First-principles data

Within HSE06, In₃Sc₄YN₈ (Pm, monoclinic) is found to have a calculated max. energy gap near EF of 2.255 eV and a calculated HOMO-LUMO gap of 2.255 eV.
The (001) surface of AgBS2 (P21) (14.2 Å film) was studied in r2SCAN (remark: doubtful: this method may have relaxed the cell to another structure than the given one), where its IP equals 5.45 eV.